DFT results

Compound & Symmetry & System & Functional & Remark & Result \\
\hline
SiO$_{2}$(101) surface (α-cristobalite) bearing 4.9 OH/nm² as single silanols & - & reaction O-SiHCl2* + H2O → O-SiHCl(OH)* + HCl (co-reactant's ligand exchange; following O-H* + SiHCl3 → O-SiHCl2* + HCl; the grafted Si is bonded to one O of the surface), 1.63 nm² supercell & ωB97M-V//r²SCAN+rVV10 with a CCSD(T) cluster correction & not checked against measurements & ΔE$_{ads}$ before reaction (negative if bound) -0.59 eV; energy change on going from the separated reactants to the separated products -0.41 eV; energy of reaction from isolated reactants to adsorbed products, before any product desorbs -0.67 eV; E$_{des}$ of the gaseous product 0.26 eV \\
NiAl & No. 221 & vacancy-assisted platinum migration, substitutional on the Ni site, paired with a Ni vacancy, chemical potentials limited by the elemental phases or spontaneous vacancy formation, competing compounds neglected & r2SCAN meta-GGA & this method missed its lab check; diffusion in real samples may be far faster & diffusion activation energy at the equilibrium vacancy concentration under Ni-rich conditions 4.01 eV; diffusion activation energy at the equilibrium vacancy concentration under Al-rich conditions 2.95 eV \\
isolated H⁰–Zn⁰ atom pair & - & lowest of the calculated electronic states & scalar-relativistic r²SCAN & - & HOMO eigenvalue at an interatomic distance of 0.05 Å -3.31 eV; HOMO eigenvalue at an interatomic distance of 0.07 Å -3.29 eV; HOMO eigenvalue at an interatomic distance of 0.1 Å -3.27 eV; HOMO eigenvalue at an interatomic distance of 0.125 Å -3.26 eV; HOMO eigenvalue at an interatomic distance of 0.15 Å -3.27 eV; HOMO eigenvalue at an interatomic distance of 0.2 Å -3.30 eV \\
(0001)-oriented wurtzite-type Al$_{0.67}$Sc$_{0.33}$N between B-terminated ZrB$_{2}$(0001) electrodes at zero bias & - & 8 cation layers thick, ordered alloy with zigzag minority-cation chains, AlB$_{2}$-type ZrB$_{2}$ strained to match the film, abrupt interfaces, single domain & PBEsol with a finer k-mesh on r²SCAN+rVV10 geometries & the same calculation in r2SCAN+rVV10 missed its lab check; includes any change in the interface's bonding & Φ$_{n}$(P away from electrode) − Φ$_{n}$(P toward electrode) -0.94 eV \\
gaseous Al(OAc) & - & name: (acetato)aluminium & ωB97X-D3(BJ) & - & zero-point energy 1.392 eV; lowest harmonic frequency 42 cm^-1; max. harmonic vib. freq. 3199 cm^-1 \\
near-interface dangling-bond defect on a C atom bonded to three Si atoms, in SiO$_{2}$ on the polar (0001)/(000-1) surfaces of 4H-SiC & - & 0.8 Å into the 4H-SiC from interface 2, the C face, (000-1), of 4H-SiC against SiO2, total charge 0, reaction: C• + HF → C-F + H & r²SCAN + transition-state theory with a kT/h prefactor & one path at one site in one model; not checked against measurements & log10 k$_{f}$ (k$_{f}$ in s⁻¹, ZPE-corrected) at 125 °C -18.5; log10 k$_{f}$ (k$_{f}$ in s⁻¹, ZPE-corrected) at 400 °C -5.4; log10 of the ZPE-corrected reverse rate constant in s⁻¹ at 125 °C 3.4; log10 of the ZPE-corrected reverse rate constant in s⁻¹ at 400 °C 7.5 \\
wurtzite InN & No. 186 & W$_{\mathrm{In}}$, atoms exchanged with reservoirs of the pure elements & rev-vdW-DF2 with HSE06 band edges & an unsure finite-size correction; not checked against measurements & formation energy with the Fermi level at midgap -3.51 eV; defect charge state q (E$_{F}$ at midgap) 3 e \\
the reaction Ru(EtCp)(dmpd)* → Ru(EtCp)* + dmpd* on Ru(10-15) & - & dmpd: 2,4-dimethylpentadienyl & rev-vdW-DF2 & this method puts whole depositions too far uphill & energy of reaction with all species adsorbed separately -2.50 eV \\
amorphous Al$_{2}$O$_{3}$ on the (11$\bar{2}$0) surface of ZnO & - & Zn atom (bonded to 4 O at 1.98 to 2.07 Å; 0.5 Å into the ZnO from the interface) in a stack & HSE06 hybrid DFT & one small model of the interface & ground-state Zn partial charge from intrinsic atomic orbitals 1.51 e \\
zircon (ZrSiO$_{4}$) & - & Mg$_{\mathrm{Zr}}$ & r²SCAN with HSE06 band edges & a further charge may be stable & highest stable charge q 0.00 e; lower limit of the stable charge states -2 e \\
the gas-phase reaction CuCl(NMe3) → CuCl + NMe3 & - & - & a collision-limit estimate on PBE0-D3(BJ) & not checked against measurements & upper-bound log10 k(p→∞) at 200 °C, with k in s⁻¹ -1.5; upper-bound log10 k(p→∞) at 300 °C, with k in s⁻¹ 1.9; upper-bound log10 k(p→∞) at 400 °C, with k in s⁻¹ 4.2 \\
elementary step SiH$_{3}$N(CH$_{3}$)$_{2}$* → SiH$_{2}$N(CH$_{3}$)$_{2}$* + H* on the Si-terminated (210) surface of TiSi (cell with b < c < a) & - & - & rev-vdW-DF2 & not checked against measurements & energy of reaction with all species adsorbed separately -0.24 eV \\
gas-phase dissociation AlH(OMe)2 → Al(OMe)2 + H & - & - & B2GP-PLYP-D3(BJ)//ωB97X-D3(BJ) & not checked against measurements & dissociation energy at 0 K 3.58 eV \\
bulk ZnO (P63mc) in which bromine occupies 2.78% of the oxygen positions (impurity density 1.2×10²¹ cm⁻³) & - & periodically doped with neutral impurities, r2SCAN cell parameters from before doping, excluding SOC & HSE06 on r²SCAN geometries & this method missed its lab check & computed shift in band-gap energy when the undoped host is given as many electrons, balanced by a uniform positive background charge -0.136 eV; absorption-edge upshift ΔE (undoped host + jellium, same electron concentration n) 1.223 eV; optical mass m$_{opt}$ with the donors replaced by host atoms and jellium at the same free-electron count 0.437 m0; unscreened plasma energy ħω_p of the undoped host at the same electron density in jellium 1.93 eV \\
InGaZnO$_{4}$ in a low-density amorphous state at 4.75 g/cm³ & - & Ga atom (bonded to 4 O; 3.24 Å from the defect) at interstitial H (charge -1; as H on metal; nearest metals In at 1.7 Å, In at 3.0 Å, Ga at 3.2 Å, In at 3.3 Å and Zn at 3.6 Å) & r2SCAN meta-GGA & such values missed their lab check; a learned potential made the glass; usually not the lowest form at this charge & C_Q(⁷¹Ga) -15.0 MHz; EFG asymmetry parameter η 0.85 \\
solid In(iPr-guan)3 & - & molecular crystal, space group P-1, 2 formula units per primitive cell & rev-vdW-DF2 & this method missed its lab check on differences between like compounds; probably too high, as the crystal has no thermal expansion or disorder & ΔS$_{subl}$ (T = 298 K, P = 1 bar) 255 J/(mol K) \\